[WC] SrMnF5 [C2/c], S substituting for F (site 1 of 3), 1 in 20 (remark: not the ground state): total spin moment ms of the cell = 15 Bohr magnetons, largest local magnetic moment (spin contribution) = 3.630 Bohr magnetons
[optB88-vdW] In2Al2N3P [Pm, No. 6], neutral indium vacancy (next to 2 N and 2 P), 32-atom supercell, -2.4% in-plane biaxial strain, (001)-oriented in the ordered crystal's frame: total spin moment ms of the cell = 0.999 Bohr magnetons, largest local magnetic moment (spin contribution) = 0.472 Bohr magnetons
[DFT-PBEsol] zircon-type holmium orthovanadate, neutral holmium vacancy, 36 atoms/cell: total spin moment ms of the cell = 23 Bohr magnetons, largest local magnetic moment (spin contribution) = 4.050 Bohr magnetons
[HSE12s] Rh3Ni [Pm-3m, No. 221], platinum at the nickel position, 1/8 substitution (remark: doubtful): total spin moment ms of the cell = 40.94 Bohr magnetons
[DFT-r2SCAN] Mn2CoAl [F-43m, No. 216], tungsten at the cobalt position, 12.5% W substitution (remark: doubtful): total spin moment ms of the cell = 61 Bohr magnetons, largest local magnetic moment (spin contribution) = 3.660 Bohr magnetons
[r2SCAN+D3(BJ)] cubic magnesium nitride, tungsten at the magnesium position, 1/24 substitution: total spin moment ms of the cell = 2 Bohr magnetons, largest local magnetic moment (spin contribution) = 0.815 Bohr magnetons
[DFT-PBEsol] GaAl5N4P2 [Cm], neutral Al-on-P antisite (site 2 of 2), 24-atom cell (remark: doubtful): total spin moment ms of the cell = 0.124 Bohr magnetons, largest local magnetic moment (spin contribution) = 0.018 Bohr magnetons
[r2SCAN+rVV10] In2Al2AsSb3 [Cm, No. 8], neutral antisite arsenic on the aluminum sublattice (site 2 of 4), 48 atoms/cell (remark: doubtful): total spin moment ms of the cell = 0.222 Bohr magnetons, largest local magnetic moment (spin contribution) = 0.025 Bohr magnetons
[DFT-PBEsol] ScNbCo2Sb2 [Pmn21, No. 31], neutral antisite scandium on the niobium sublattice, 24 atoms/cell (remark: doubtful: the moment doesn't fit the electron count, so bands are partly filled on this k-mesh): total spin moment ms of the cell = 0.540 Bohr magnetons, largest local magnetic moment (spin contribution) = 0.084 Bohr magnetons
[DFT-HSE06] Ca2CoCuN2 [Pmmm, No. 47], neutral nitrogen vacancy (next to 2 Co), 24 atoms/cell (remark: doubtful): total spin moment ms of the cell = 0.250 Bohr magnetons, largest local magnetic moment (spin contribution) = 2.017 Bohr magnetons
[DFT-r2SCAN] CoPt3 [Pm-3m], Ni substituting for Pt, 1 in 24 (remark: doubtful): total spin moment ms of the cell = 24.86 Bohr magnetons
[LDA+U] scandium vanadate [C2/c, No. 15], titanium at the scandium position, 1/4 substitution: total spin moment ms of the cell = 1 Bohr magnetons, largest local magnetic moment (spin contribution) = 0.952 Bohr magnetons